Calculated properties

triclinic Au6TiY (P1), P1 ordered phase, 67% dissimilar pairs
functional: SG4
remark: doubtful: it includes the strain energy of another functional's geometry
energy relative to the Pmm2 ordering: 6.896 meV atom⁻¹

orthorhombic ordered HgGeSe0.5S0.5 (Fmm2)
functional: PBEsol
energy relative to the Pmm2 ordering: -3.449 meV atom⁻¹

monoclinic ordered Ta0.25Nb0.75N (Cm)
functional: PET-OMat-S (machine-learned potential)
energy relative to the Pmm2 ordering: -0.101 meV atom⁻¹

orthorhombic CaCd2O4Sn (Aem2)
functional: r2SCAN
remark: doubtful: it includes the strain energy of another functional's geometry
energy relative to the Pmm2 ordering: -43.98 meV atom⁻¹